Calculated properties

Calculations on substitutional Pt on the Au site in monoclinic AuBi$_2$Y [C2/m, #12] (1 in 8) with r²SCAN yield a mean density of states in a window of roughly ±0.4 eV centred on E$_F$ of 0.417 states/eV per atom.
With OFR2, we obtain for a neutral As-on-Ga antisite (site 5 of 5) in monoclinic AlAsGa$_5$N$_5$ [Cm, #8] (36-atom cell, from the pure elements) (remark: doubtful: it includes the strain energy of another functional's geometry) an energy of formation of 2.7 eV.
With r2SCAN+rVV10, we obtain for a (11$\bar{2}$0) slab of hexagonal MoN$_3$Ta$_2$ [P$\bar{6}$m2, #187] (7.3 Å film) a mean density of states in a window of roughly ±0.2 eV centred on E$_F$ of 0.424 states/eV per atom.
Calculations on a substitutional Zn atom in α-Ti (1 in 36) with HISS yield a mean density of states in a window of roughly ±0.4 eV centred on E$_F$ of 0.576 states/eV per atom.
Calculations on trigonal As$_2$Ga$_6$In$_6$N$_9$P [P3m1, #156] (far pair) with r2SCAN+rVV10 yield a calculated energy of the lowest unoccupied state relative to the highest occupied state of 0.000 eV.
Calculations on a neutral Ga-on-P antisite (next to 2 B) in orthorhombic BGaInP$_3$ [Imm2, #44] (30-atom cell) with HSE yield a calculated widest DOS gap near the Fermi level E$_F$ of 0.858 eV and a calculated energy of the lowest unoccupied state relative to the highest occupied state of 0.858 eV.
Calculations on substitutional Au on the Cu site (7-fold site) in hexagonal Al$_2$Cu$_4$HfSr [P$\bar{6}$m2, #187] (1 in 16) with HSE yield a ΔE$_{sub}$ of -0.8 eV.
Calculations on a neutral Mo-on-Ti antisite in tetragonal Mo$_7$Ti [P4/mmm, #123] (32-atom cell) with r²SCAN yield an average outward relaxation of the first-neighbor shell around the defect of -0.015 Å and a maximum host-atom displacement of 0.015 Å.
With MACE-MPA-0 (machine-learned potential), we obtain for a (10$\bar{1}$0) slab of hexagonal GaMgSc [P$\bar{6}$2m, #189] (12.0 Å film) a specific surface energy of 1.3 J/m².
Calculations on a neutral Ca interstitial in orthorhombic AlAuCaSr [Amm2, #38] (24-atom cell) with r²SCAN yield a maximum host-atom displacement of 1.672 Å.
With r2SCAN+rVV10, we obtain for NbW2S4Te2 [Cm] a unit-cell parameter a of 16.18 Å, a b of 3.360 Å, a c lattice constant of 7.528 Å, a D$_{calc}$ of 7.416 g/cm3, a mean nearest-neighbor separation of 2.486 Å and a conventional unit-cell parameter β of 112.5 deg.
Calculations on substitutional Fe on the Co site (next to 2 Co, 4 Cr and 6 Hf) in orthorhombic CoCrHf [Amm2, #38] (1 in 12) with HSE12s (remark: doubtful: it relaxed to a cell whose proportions differ from the given one's by over 8%) yield a mean density of states in a window of roughly ±0.4 eV centred on E$_F$ of 0.550 states/eV per atom.
With HSE, we obtain for a (11$\bar{2}$0) slab of trigonal CaCu$_2$S$_2$ [P$\bar{3}$m1, #164] (7.7 Å film) a specific surface energy of 0.6 J/m².
With HSE12s, we obtain for a (11$\bar{2}$0) slab of rhombohedral AuNiPd$_2$ [R$\bar{3}$m, #166] (8.3 Å film) (remark: doubtful: it includes the strain energy of another functional's geometry) a specific surface energy of 1.4 J/m².
Calculations on the (100) surface of Pt2AgZn2 [P4/mbm] (11.0 Å film) with rev-vdW-DF2 (remark: doubtful: it includes the strain energy of another functional's geometry) yield a specific surface energy of 1.7 J/m².
Calculations on a (001) slab of perovskite O$_3$VY [Pnma, #62] (7.8 Å film) with HSE (remark: doubtful) yield an EA of 2.3 eV.
With PET-OMat-S (machine-learned potential), we obtain for Ti6HfIn [Amm2] an excess enthalpy over a mechanical mixture of P63/mmc Ti$_3$In and P63/mmc Ti$_3$Hf of 54.53 meV atom⁻¹.
Calculations on La substituting for Y (15-fold site) in Y5Sb3 [P63/mcm] (1 in 20) with HSE yield a ΔE$_{sub}$ of 0.0 eV.
Calculations on a (100) slab of tetragonal LaMg$_2$Zn$_4$ [I4/mmm, #139] (10.4 Å film) with r²SCAN yield a work function Φ of 4.2 eV.
Calculations on a 2D sheet of monoclinic RhS$_3$Sb [P2$_1$/m, #11] (3 layers) with HSE06+D3(BJ) yield a calculated band gap of 0.8 eV.
With r2SCAN+D3(BJ)-ATM, we obtain for KNaTl2O2 [Cm] a calculated minimum vertical band gap of 2.040 eV.
With r2SCAN+SOC, we obtain for a neutral Cu-site vacancy in cubic CuNi$_4$Zr [F$\bar{4}$3m, #216] (24-atom cell) a mean density of states in a window of roughly ±0.4 eV centred on E$_F$ of 0.716 states/eV per atom.
Calculations on substitutional Mn on the Re site in rhombohedral AgF$_6$Re [R$\bar{3}$, #148] (1 in 4) with GGA-PBEsol yield a mean density of states in a window of roughly ±0.4 eV centred on E$_F$ of 0.392 states/eV per atom, a degree of spin polarisation around E$_F$ of 97.13 %, a total spin moment m$_s$ of the cell of 8 μ_B and a largest single-site spin moment (m$_{max}$) of 2.546 μ_B.
Calculations on a neutral Te-site vacancy (next to 3 Cd and 3 Pb) in monoclinic CdPb$_4$STe$_4$ [C2/m, #12] (30-atom cell) with revPBE0 (remark: doubtful) yield a calculated widest DOS gap near the Fermi level E$_F$ of 0.827 eV.
With HSE, we obtain for a (110) slab of orthorhombic Mg$_2$S$_2$SeZn [Cmc2$_1$, #36] (6.0 Å film) an IP of 6.9 eV.
Calculations on substitutional Pb on the Ta site in tetragonal NbRu$_6$Ta [I4/mmm, #139] (1 in 4) with GGA-PBEsol (remark: doubtful: it relaxed to a cell whose proportions differ from the given one's by over 8%) yield a ΔE$_{sub}$ of 2.9 eV.
Calculations on a (100) slab of orthorhombic BaGa$_2$Ge$_2$ [Cmcm, #63] (8.8 Å film) with HSE (remark: doubtful: it includes the strain energy of another functional's geometry) yield a specific surface energy of 0.7 J/m².
With r2SCAN+D4, we obtain for a (100) slab of orthorhombic BiLiSr [Pnma, #62] (8.1 Å film) an EA of 3.2 eV.
Calculations on tetragonal GeIn$_3$ [I4/mmm, #139] with GGA-PBEsol yield a cell volume per atom of 24 Å³ per atom.
With HSE, we obtain for substitutional In on the Mg site (next to 2 Ag, 6 Au and 6 Mg) in monoclinic Ag$_2$Au$_2$Mg$_3$ [C2/m, #12] (1 in 12) a mean density of states in a window of roughly ±0.4 eV centred on E$_F$ of 0.244 states/eV per atom.
With r²SCAN, we obtain for substitutional Cs on the K site (next to 3 As, 6 K and 1 P) in rhombohedral AsK$_4$PZn [R3m, #160] (1 in 16) a calculated widest DOS gap near the Fermi level E$_F$ of 1.168 eV and a calculated energy of the lowest unoccupied state relative to the highest occupied state of 1.168 eV.
Calculations on Te substituting for Sc in wolframite-type ScTaO4 [P2/c] (1 in 8) with r²SCAN yield a total spin moment m$_s$ of the cell of 1 μ_B and a largest single-site spin moment (m$_{max}$) of 0.254 μ_B.